Calculated properties

Formula, Symmetry, Theory, Computed band-gap energy [eV]
Ba2HgS5, Pnma, HSE06+D3, 2.71